First-principles data

crystal & space group & method & remark & result \\
\hline
Y3Ge5 (yttrium germanide) & Fdd2 & r2SCAN & - & maximum phonon wavenumber 225 cm^-1; phonon band center 142 cm^-1; Debye temperature from the mean phonon frequency 272 K; largest phonon DOS gap 7 cm^-1; vibrational energy at 0 K 26.4 meV atom⁻¹; heat capacity per unit mass at constant volume and 298 K 0.303 J g⁻¹ K⁻¹ \\
LiMn(CO3)2 & P-1 & r2SCAN+U & - & maximum phonon wavenumber 1608 cm^-1; highest Γ-point LO phonon wavenumber 1605 cm^-1; phonon band center 577 cm^-1; Debye temperature from the mean phonon frequency 1106 K; largest phonon DOS gap 225 cm^-1; vibrational energy at 0 K 107.3 meV atom⁻¹ \\
ZnCoFe4O8 (zinc cobalt iron oxide) & F-43m & r2SCAN+U & - & maximum phonon wavenumber 663 cm^-1; phonon band center 353 cm^-1; Debye temperature from the mean phonon frequency 677 K; largest phonon DOS gap 11 cm^-1; vibrational energy at 0 K 65.6 meV atom⁻¹; heat capacity per unit mass at constant volume and 298 K 0.568 J g⁻¹ K⁻¹ \\
TlClO4 & Pnma & r2SCAN & - & maximum phonon wavenumber 1174 cm^-1; highest Γ-point LO phonon wavenumber 1174 cm^-1; phonon band center 420 cm^-1; Debye temperature from the mean phonon frequency 806 K; largest phonon DOS gap 319 cm^-1; vibrational energy at 0 K 78.1 meV atom⁻¹ \\
Sc4InN3 & P63/mmc & r2SCAN & - & maximum phonon wavenumber 591 cm^-1; phonon band center 324 cm^-1; Debye temperature from the mean phonon frequency 622 K; largest phonon DOS gap 0 cm^-1; vibrational energy at 0 K 60.3 meV atom⁻¹; heat capacity per unit mass at constant volume and 298 K 0.475 J g⁻¹ K⁻¹ \\
MnCrAsO6 & P42nm & r2SCAN+U & - & maximum phonon wavenumber 824 cm^-1; phonon band center 451 cm^-1; Debye temperature from the mean phonon frequency 865 K; largest phonon DOS gap 69 cm^-1; vibrational energy at 0 K 83.9 meV atom⁻¹; heat capacity per unit mass at constant volume and 298 K 0.547 J g⁻¹ K⁻¹ \\
Sc3In3ZrSe8 (scandium indium zirconium selenide) & R-3m & r2SCAN+rVV10 & may be too low, without LO-TO splitting & maximum phonon wavenumber 292 cm^-1 \\
Ba3IrO7 (barium iridium oxide) & P4/mbm & r2SCAN & has imaginary modes; may be too low, without LO-TO splitting & maximum phonon wavenumber 733 cm^-1 \\
Cu2MgSnTe4 (copper magnesium tin telluride) & I-42m & r2SCAN+rVV10 & - & maximum phonon wavenumber 281 cm^-1; highest Γ-point LO phonon wavenumber 281 cm^-1; phonon band center 130 cm^-1; Debye temperature from the mean phonon frequency 249 K; largest phonon DOS gap 48 cm^-1; vibrational energy at 0 K 24.2 meV atom⁻¹ \\
NaLi2Sb (sodium lithium antimonide) & Fm-3m & r2SCAN & - & maximum phonon wavenumber 365 cm^-1; highest Γ-point LO phonon wavenumber 310 cm^-1; phonon band center 201 cm^-1; Debye temperature from the mean phonon frequency 385 K; largest phonon DOS gap 85 cm^-1; vibrational energy at 0 K 37.4 meV atom⁻¹ \\
WMoTe3Se & P3m1 & r2SCAN+rVV10 & - & maximum phonon wavenumber 296 cm^-1; phonon band center 162 cm^-1; Debye temperature from the mean phonon frequency 311 K; largest phonon DOS gap 0 cm^-1; vibrational energy at 0 K 30.2 meV atom⁻¹; heat capacity per unit mass at constant volume and 298 K 0.190 J g⁻¹ K⁻¹ \\
Ag2CuSbS4 & I-42m & r2SCAN & may be too low, without LO-TO splitting & maximum phonon wavenumber 344 cm^-1 \\
Li2CdGeS4 & Pmn21 & r2SCAN & - & maximum phonon wavenumber 438 cm^-1; highest Γ-point LO phonon wavenumber 438 cm^-1; phonon band center 244 cm^-1; Debye temperature from the mean phonon frequency 468 K; largest phonon DOS gap 51 cm^-1; vibrational energy at 0 K 45.3 meV atom⁻¹ \\
Ca4(CN2)N2 & Pnma & r2SCAN & - & maximum phonon wavenumber 2088 cm^-1; highest Γ-point LO phonon wavenumber 2088 cm^-1; phonon band center 389 cm^-1; Debye temperature from the mean phonon frequency 746 K; largest phonon DOS gap 719 cm^-1; vibrational energy at 0 K 72.3 meV atom⁻¹ \\
Ba3Zn2P4 (barium zinc phosphide) & C2/m & r2SCAN+rVV10 & may be too low, without LO-TO splitting & maximum phonon wavenumber 420 cm^-1 \\
Ag2GaBO4 & I-4 & r2SCAN & - & maximum phonon wavenumber 954 cm^-1; highest Γ-point LO phonon wavenumber 954 cm^-1; phonon band center 389 cm^-1; Debye temperature from the mean phonon frequency 746 K; largest phonon DOS gap 128 cm^-1; vibrational energy at 0 K 72.3 meV atom⁻¹ \\